{"formula": "4H-silicon carbide", "sg": "P6_3mc", "case": "nearest-neighbor S_C–N_i pair, hexagonal C site, spin moment 1 μB in charge state 0 and 0 μB in charge state -1, metastable in charge state 0", "xc": "HISS", "remark": "one charge is never the lowest (negative U); such values missed their lab check", "lattice relaxation energy in charge state 0, starting from the relaxed structure of charge state -1 [eV]": 0.65, "Huang–Rhys factor on the q = 0 potential energy surface, starting from the q = -1 structure": 10, "effective vibrational quantum ħΩ at charge 0 along the generalized coordinate Q between charge states 0 and -1 [meV]": 59, "lattice relaxation energy in charge state -1, starting from the relaxed structure of charge state 0 [eV]": 0.79, "Huang–Rhys factor on the q = -1 potential energy surface, starting from the q = 0 structure": 12, "effective vibrational quantum ħΩ at charge -1 along the generalized coordinate Q between charge states 0 and -1 [meV]": 65}